Compound; Space group; System; Method; Remark; Result; lab value
hcp Co; #194; (0001) surface plane, 15.8 Å film; LDA; doubtful: it includes the strain energy of another functional's geometry; specific surface energy 3.4 J/m²; Co (β (HCP), P63/mmc): mean surface energy 2.1 J/m²
C54 TiGe2; Fddd; (100) surface, 3.7 Å film; LDA; -; density of states within about 0.2 eV of the Fermi energy 0.724 states/eV per atom; -
Na4Br3Cl; Pm-3m; Te substituting for Br, 16.7% Te; PBE0; -; "theoretical widest band gap in the vicinity of the Fermi level 2.495 eV; theoretical electronic gap between occupied and empty levels 1.294 eV; cell spin magnetic moment 1 μB; largest local magnetic moment (spin contribution) 0.462 μB"; -
RuIrGeSi; #99; -; PBEsol; -; average volume per atom 13 Å³ per atom; -
Co2GeSi; #4; (0 0 1) surface plane, 4.5 Å film; MACE-MPA-0 (machine-learned potential); -; specific surface energy 1.7 J/m²; -
1T-TiSSe; #156; atomically thin sheet, 2 layers; rVV10; -; cleavage energy Ecl 0.4 J/m²; -
HgTe; #156; As substituting for Te (As_{Te}), 1 in 18; RPBE; -; theoretical electronic gap between occupied and empty levels 0.000 eV; -
Sn2SSe3; #11; atomically thin sheet, 1 layer; PBEsol+D3(BJ); -; hole conductivity effective mass (directional harmonic mean) 0.382 mₑ; -